First-principles data

Q: What does LC-ωPBE-D3(BJ)/SMD//B3LYP-D4 give for aqueous acid attack by H₃O⁺ on cluster-modeled InSb (In(OH)₂(H₂O)-SbH₂) with hydrolytic In-Sb bond rupture (3 extra explicit H2O, [etchant] = 1 M, hydrolysis pathway) (remark: this method missed its lab check; the change with temperature is unreliable; the metal has fewer neighbors than in many solids, so may react far more easily than its film; the metal may hold too few waters; ωB97M-V's barriers on metals are below measured ones)?
A: The log10 of the Eyring rate per bond in s⁻¹ (80 °C, 1 mol/L of etchant) is -4.4 and the log10 of the Eyring rate per bond in s⁻¹ (160 °C, 1 mol/L of etchant) is -1.6.

Q: What does PBE0-D3(BJ)/SMD//B3LYP-D4 give for the aqueous cleavage of the Sn-O bond of Sn(OH)3-OSn(OH)3 (a cluster model of SnO2) by H3PO4 (6 further explicit waters, etchant at 1 mol/L, a path on which the metal first binds the new group) (remark: this method missed its lab check; the change with temperature is unreliable; the metal has fewer neighbors than in many solids, so may react far more easily than its film; the metal may hold too few waters; ωB97M-V's barriers on metals are below measured ones; forms with a further bridge, which can be much lower, were left out)?
A: The log10 of the Eyring rate per bond in s⁻¹ (80 °C, 1 mol/L of etchant) is 3.2 and the log10 of the Eyring rate per bond in s⁻¹ (160 °C, 1 mol/L of etchant) is 5.1.

Task: estimate the r2SCAN-D4/SMD//B3LYP-D4 result for the aqueous cleavage of the Si-Si bond of SiF3-SiH2PH2 (a cluster model of phosphorus-doped silicon) by water (microsolvated by 3 additional waters, in pure water, associative channel) (remark: this method missed its lab check; the change with temperature is unreliable).
Answer: log10 of the Eyring rate per bond in s⁻¹ (80 °C, in pure water) -0.6 and log10 of the Eyring rate per bond in s⁻¹ (160 °C, in pure water) 0.4

Task: estimate the PBE0-D3(BJ)/SMD//B3LYP-D4 result for aqueous acid attack by H₃O⁺ on cluster-modeled InN (In(OH)F(H₂O)-NHIn(OH)₂(H₂O)) with hydrolytic In-N bond rupture (3 extra explicit H2O, [etchant] = 1 M, hydrolysis pathway) (remark: this method missed its lab check; the metal has fewer neighbors than in many solids, so may react far more easily than its film; the metal may hold too few waters; ωB97M-V's barriers on metals are below measured ones; forms with a further bridge, which can be much lower, were left out).
Answer: log10 of the Eyring rate per bond in s⁻¹ (25 °C, 1 mol/L of etchant) 0.2